r2SCAN predicts that CsLi6TaO6 [R-3m] has a distance to the next valence band of 0.12 eV.
r2SCAN+rVV10 predicts that Cs2PoO3 [P321, #150] has a distance to the next valence band of 0.03 eV.
r2SCAN gives K2UTiN4 [P2/m, #10] a distance to the next valence band of 0.72 eV.
r2SCAN predicts that ordered Ge0.5Si0.5 [C2/m, #12] has a distance to the next valence band of 0.00 eV.
r2SCAN+rVV10 gives CsBeCl3 [C2/m, #12] a distance to the next valence band of 0.00 eV.
r2SCAN+rVV10 predicts that Tl2PdI2Br2 [Pmm2, #25] has a distance to the next valence band of 0.21 eV.
r2SCAN predicts that Sr2CdO2Br2 [C2/m, #12] has a distance to the next valence band of 0.03 eV.
r2SCAN gives Bi2ZnF8 [C2/m, #12] a distance to the next valence band of 0.17 eV.
r2SCAN+rVV10 gives C5H6ClCrNO3 [Cc, #9] a distance to the next valence band of 0.00 eV.
r2SCAN+rVV10 gives CsLiMgPo2 [I-4m2, #119] a distance to the next valence band of 0.00 eV.
r2SCAN+rVV10 predicts that BaLa2Se4 [Pnma, #62] has a distance to the next valence band of 0.00 eV.
r2SCAN gives SrSO4 [P6422, #181] a distance to the next valence band of 0.07 eV.
r2SCAN gives Lu2O2Se [P-3m1, #164] a distance to the next valence band of 0.00 eV.
r2SCAN gives Y2WO4(TeO3)2 [C2/c, #15] a distance to the next valence band of 0.03 eV.
r2SCAN gives CdTeO4 [P2/c, #13] a distance to the next valence band of 0.29 eV.
r2SCAN predicts that alpha-cristobalite BeF2 [P41212, #92] has a distance to the next valence band of 0.17 eV.